Calculated properties

Formula  Space group  System  Functional  Onset of strong absorption (10 per μm) [eV]  Reflectance at 589 nm [%]  Refractive index at 589 nm  Extinction coefficient at 589 nm  Refractive index at 193 nm  Extinction coefficient at 193 nm  experiment
MoHgO4  P2/c  -  hybrid DFT (HSE06)  3.668  18.95  2.542  0.000  1.870  1.591  -
RbCs2AsF6  Fm-3m  -  hybrid DFT (HSE06)  5.863  4.635  1.549  0.000  2.118  0.599  -
Ca2KCsSb2  P4mm  -  DD-RSH-CAM  3.007  19.89  2.610  0.000  0.828  1.347  -
ZnYbSbF  P4/nmm  fixed EuZnSbF cell  DFT (r2SCAN)  2.182  37.91  4.177  0.330  0.654  1.760  -
SeO2  Pmc21  -  GAM  4.253  13.47  2.160  0.000  1.853  1.335  SeO2 (P42/mbc): refractive index 1.76 (at 589 nm)
MgTe  Fm-3m  -0.5% uniaxial strain along [001]  DFT (PBEsol)  2.467  33.21  3.720  0.005  1.150  2.720  -
Mg4CsN2As  P4/mmm  -  hybrid DFT (HSE06)  3.072  18.65  2.509  0.156  1.789  1.657  -
ordered Ba0.25Sr0.75O2  Pmm2  -  TASK  7.350  5.278  1.597  0.000  1.740  0.007  -
CsKSe  P4/nmm  on the lattice of CsTlSe  DFT (r2SCAN)  3.611  12.26  2.078  0.000  1.278  1.079  -
ZrSeTe  I212121  -0.5% uniaxial strain along [010]  GW (G0W0@HSE06)  2.773  22.15  2.778  0.000  1.460  1.523  -
Cu2RuO2F4  C2/m  -  DFT (r2SCAN)  0.864  77.85  0.349  2.116  1.632  0.368  -
ordered RuAs1.5P0.5  Pm  -  DFT (r2SCAN)  1.408  44.47  4.733  1.109  1.537  3.073  -
TiGeO4  C2/m  -  DFT (PBEsol)  3.229  18.57  2.515  0.000  2.301  0.974  -
stillwellite-type PbBPO5  -  -  mBEEF  5.554  9.189  1.870  0.000  2.360  0.527  -
Cu2AlGaSe4  I-4  -  rSCAN  2.088  31.52  3.482  0.501  2.547  1.821  -
wurtzite-derived ZnSiN2  -  shear strain of +3.6% between the [100] and [010] directions  DD-RSH-CAM  6.717  11.92  2.054  0.000  2.521  0.123  ZnSiN2 (Pna21): refractive index 2.179 (film, at 676.4 nm, in the basal plane, TE min guided mode, assumed to be n_x)
SnO2  Ama2  -  hybrid DFT (HSE06)  4.362  5.927  1.644  0.000  1.328  0.558  SnO2 (rutile, P42/mnm): refractive index 2.006
NbCu3Se3Te  R3m  -  DFT (r2SCAN)  2.135  36.48  4.011  0.388  1.892  1.497  -
Mg3BN3  P4/mmm  +2% (001) biaxial strain, out-of-plane dimension fixed  DFT (PBEsol)  3.279  16.22  2.341  0.121  2.292  1.007  -
ZnBa3Se4  R-3c  -  evGW@r²SCAN  3.926  15.23  2.280  0.000  2.794  1.429  -
CsKCu2C4  P4/mmm  -  hybrid DFT (HSE06)  3.108  10.88  1.985  0.000  1.267  0.353  -
TiMg6Se8  Fm-3m  -  DFT (r2SCAN)  1.411  21.73  2.727  0.217  2.448  2.171  -
SrAsH  R3m  +1.5% (0001) biaxial strain, out-of-plane dimension fixed  DFT (PBEsol)  1.719  33.49  3.489  0.912  1.619  1.957  -
ordered Mg0.8Hg0.2S  R-3m  -  DFT (PBEsol)  2.743  26.20  3.096  0.054  2.271  1.964  -
Ga6InP4Sb3  Cm  uniaxial [010] strain of +0.5%  DFT (PBEsol)  1.647  43.99  4.531  1.328  0.882  2.474  -
PtRaCl6  R-3m  biaxial ε∥ = +0.75%, (0001) plane  MN12-SX  3.961  12.24  2.076  0.000  1.705  1.046  -
TiHfGe2O8  I-4  biaxial ε∥ = -1.6%, (001) plane  DFT (r2SCAN)  3.326  16.01  2.334  0.000  2.358  1.074  -
Ag2CaS2  P-3m1  pressurized to 20 GPa  DFT-LDA  2.869  27.65  3.191  0.279  2.006  1.676  -
ordered Cd0.75Zn0.25S  R-3m  pressurized to 12 GPa  DFT (r2SCAN)  3.401  25.61  3.049  0.009  1.786  2.433  -
YRhZn4  F-43m  -  DFT (PBEsol)  1.092  65.91  4.391  4.739  1.104  2.034  -
Cu2BaGeS4  I-42m  -  RS-DDH  3.128  20.91  2.685  0.000  2.642  1.127  -
Pd2GeS6  C2/m  -  DFT-LDA  1.169  52.32  4.014  2.922  2.046  1.557  -